Within HSE12s, the (10-10) trigonal HfN2Ta surface in P-3m1 (7.7 Å thick film) is found to have a work function of 4.16 eV.

Within N12, the (100) orthorhombic AuGa2InLa surface in Imm2 (4.3 Å thick film) is found to have a work function of 3.89 eV.

A free-standing 2D crystal of rhombohedral NbSeTe in R3m (thickness 1 layer) was studied in DFT (LDA) (remark: doubtful), where its work function equals 5.47 eV.

Within DFT (LDA), the (10-10) hexagonal NScSnTi surface in P6_3mc (13.7 Å thick film) is found to have a work function of 3.08 eV.

Within DFT-r2SCAN, the (10-10) surface of LaHfAs2 in R-3m (9.2 Å film) is found to have a work function of 3.68 eV.

the (0001) rhombohedral Al4Ir3 surface in R-3m (13.5 Å thick film) was studied in r²SCAN+rVV10+SOC, where its work function equals 4.61 eV.

the (010) orthorhombic AlPdPt2Ti3Zn2 surface in Amm2 (19.3 Å thick film) was studied in HISS, where its work function equals 4.57 eV.

Within HSE06+D3(BJ), a free-standing 2D crystal of orthorhombic NdTe3 (neodymium tritelluride) in Cmcm (N = 2 layers) (remark: doubtful: this k-mesh is coarse for a metal) is found to have a work function of 5.19 eV.

The (100) surface of Ag3Cu4 in I4/mmm (5.7 Å film) was studied in HSE12s (remark: doubtful: the cells may differ in a second way, such as a distortion that only some of them made, so their differences needn't come from the stated change), where its work function equals 4.16 eV.

the (001) tetragonal CrPd4 surface in I4/m (5.8 Å thick film) was studied in DFT-PBEsol (remark: not the ground state), where its work function equals 4.93 eV.

Within DFT-PBEsol, the (11-20) surface of PtCuAl in P-3m1 (4.2 Å film) is found to have a work function of 4.81 eV.

A (10-10) surface slab of In2Rh2Sn (~8 Å thick, indexed on the ordered crystal's axes, outermost In replaced by Ga) was studied in HSEsol+SOC, where its work function equals 4.63 eV.

Within DFT-PBEsol, the (001) orthorhombic PbTe2 surface in Pnnm (7.1 Å thick film) is found to have a work function of 4.39 eV.

The (100) surface of BaZnAlSi2 in I-4m2 (6.7 Å film) was studied in HSEsol, where its work function equals 3.43 eV.

Within DFT-PBEsol, a (110) surface slab of CrRh4 (thickness ≈ 13 Å, indexed as {210} in the underlying cubic cell, Ir substituted for the outermost Rh) is found to have a work function of 4.95 eV.

A (10-10) surface slab of CN2Nb6 (~9 Å thick, indexed on the ordered crystal's axes, outermost Nb replaced by Ti) was studied in DFT (LDA), where its work function equals 3.28 eV.

Within HISS, the (10-10) trigonal Au3CuIn2Sn6 surface in P-3m1 (11.4 Å thick film) is found to have a work function of 4.33 eV.

the (101) tetragonal Co3FeGa2 surface in P4/mmm (8.1 Å thick film) was studied in DFT-r2SCAN, where its work function equals 4.21 eV.

Within SOGGA, the (10-10) hexagonal As2AuHf6 surface in P-62m (6.4 Å thick film) is found to have a work function of 3.91 eV.

A (110) surface slab of FeInTi2 (around 8 Å in thickness, indices relative to the ordered structure's axes) was studied in DFT (LDA), where its work function equals 4.60 eV.

Within DFT-PBEsol, a (0001) surface slab of AsTe2 (approximately 11 Å thick, with S on the outermost Te sites) (remark: doubtful) is found to have a work function of 5.48 eV.

Within DFT-r2SCAN, the (100) tetragonal CuRh2W surface in I4/mmm (9.6 Å thick film) is found to have a work function of 4.86 eV.

the (100) tetragonal CuRhSi2Zr surface in I-4m2 (5.6 Å thick film) was studied in HISS, where its work function equals 4.45 eV.

Within DFT-HSE06, the (100) monoclinic Hf2N3Ti surface in P2_1/m (16.2 Å thick film) is found to have a work function of 3.94 eV.

the (110) tetragonal Ag3Ti4 surface in I4/mmm (8.1 Å thick film) was studied in DFT-r2SCAN, where its work function equals 3.92 eV.

the (110) tetragonal Al4CuNi2Pt surface in P4mm (10.3 Å thick film) was studied in DFT-r2SCAN, where its work function equals 4.80 eV.

the (100) orthorhombic AgAlCu2 surface in Pmmn (8.6 Å thick film) was studied in HSEsol, where its work function equals 4.82 eV.

A (10-10) surface slab of GeNi2Y (~10 Å thick, indexed on the ordered crystal's axes, outermost Ni replaced by Co) was studied in DFT-HSE06 (remark: doubtful), where its work function equals 3.08 eV.

the (0001) rhombohedral Ta3W surface in R-3m (3.8 Å thick film) was studied in DFT-r2SCAN, where its work function equals 3.79 eV.

Within DFT-r2SCAN, the (110) tetragonal BiGaHf2Pt2 surface in I-42d (8.9 Å thick film) is found to have a work function of 4.10 eV.

Within optPBE-vdW, a (110) film of WRu2Si (about 8 Å thick (on the ordered crystal's own axes)) is found to have a work function of 4.84 eV.

the (100) tetragonal FeNiPt2 surface in I-4m2 (5.6 Å thick film) was studied in r²SCAN+rVV10, where its work function equals 5.00 eV.